Simulation summary

We ran DFT (r2SCAN) on Pd6ZnAl (P4/mmm) and found that its formation energy per atom is -0.5 eV per atom.
We ran DFT (r2SCAN) on La3In3Al (C2/m, monoclinic) and found that its average Bader charge of La is 1.29 e, its average Bader charge of In is -1.25 e and its average Bader charge of Al is -0.12 e.
We ran DFT (r2SCAN) on Hf4AuZn (P4/mmm, tetragonal) and found that its volume is 20 Å^3/atom.
When the 155Gd Mössbauer spectrum of LiGdCu2P2 (P-3m1, trigonal) is calculated with DFT (r2SCAN), the δ(Gd) relative to the SmPd3 source is 0.61 mm/s, the Gd quadrupole coupling constant is 0.17 mm/s, the zz component of the Gd electric-field-gradient tensor in its principal axis system is 0.39 ×10²¹ V/m² and the asymmetry parameter of the electric field gradient at Gd is 0.00.
We ran r2SCAN+rVV10 on C10H10Br2Cl4CoN2 (P-1, triclinic) and found that its on-site magnetic moment m_Co is 2.49 μ_B.
We ran DFT (r2SCAN) on MnFeP2 (Pmc2_1, orthorhombic) and found that its volume dependence of the magnetic moment, ∂ln m/∂ln V is 2.28 and its bulk modulus is 145 GPa.
We ran DFT (r2SCAN) on MnCo (Pmm2, orthorhombic) and found that its ω_p is 3.39 eV, its square root of the mean-square Fermi velocity is 3.03 ×10⁵ m/s, its interconnect figure of merit ρλ is 14.5 ×10⁻¹⁶ Ω m², its ħω_p,min is 3.06 eV, its largest principal plasma frequency is 3.66 eV and its resistivity scaling figure of merit ρλ for the best axis is 12.7 ×10⁻¹⁶ Ω m².
When KNiAsO4 (R-3, rhombohedral) is calculated with r2SCAN+U shifted to the HSE06 gap, the direct absorption onset at α = 1 μm⁻¹ is 5.36 eV, the computed absorption onset relative to the band gap is 0.55 eV, the direct absorption onset at α = 10 μm⁻¹ is 5.61 eV, the α_direct at λ = 589 nm is 0.00 per μm and the ideal solar conversion efficiency of a 0.5 micron thick PV cell without phonon-assisted absorption is 0.0 %.
When Sc2TiNi2 (Immm, orthorhombic) is calculated with DFT (r2SCAN), the Sc 3d contribution to N(E_F) in states per eV per Sc atom is 0.89, the Ti 3d contribution to N(E_F) in states per eV per Ti atom is 1.54 and the Ni 3d contribution to N(E_F) in states per eV per Ni atom is 0.36.
We ran DFT (r2SCAN) on Sc12Co6In (Im-3, cubic) and found that its formation energy per atom is -0.2 eV per atom.
We ran r2SCAN+rVV10 on C11H18N4O5SZn (P-1, triclinic) and found that its average Bader charge of N is -0.86 e, its average Bader charge of H is 0.17 e, its average Bader charge of Zn is 1.34 e, its average Bader charge of C is 0.17 e, its average Bader charge of O is -1.38 e and its average Bader charge of S is 4.06 e.
When RbTiTe2 (C2/c, monoclinic) is calculated with r2SCAN+rVV10, the average Bader charge of Rb is 0.82 e, the average Bader charge of Ti is 1.37 e and the average Bader charge of Te is -1.09 e.
When BaAu4In2Ga (R-3m, rhombohedral) is calculated with DFT (r2SCAN), the zz component of the Ba electric-field-gradient tensor in its principal axis system is -2.38 ×10²¹ V/m², the asymmetry parameter of the electric field gradient at Ba is 0.00, the size of the Ba NMR quadrupolar coupling C_Q is 13.6 MHz, the highest-frequency Ba NQR line is 6.78 MHz, the zz component of the In electric-field-gradient tensor in its principal axis system is 5.83 ×10²¹ V/m² and the asymmetry parameter of the electric field gradient at In is 0.00.
We ran r2SCAN+rVV10 on InAlS3 (P2_1/m, monoclinic) and found that its size of the Al NMR quadrupolar coupling C_Q is 1.24 MHz and its highest-frequency Al NQR line is 0.372 MHz.
When NiPtAl2 (P4/mmm, tetragonal) is calculated with DFT (r2SCAN), the real part of the relative permittivity at 633 nm is -0.71 and the optical dielectric constant (imaginary part, 633 nm) is 8.3.
When NaTlPuCl6 (P-31c, trigonal) is calculated with r2SCAN+U, the 3p orbital population per Cl atom (occupied states) is 5.4 and the mean energy of the filled chlorine 3p states measured from the valence band edge is -1.68 eV.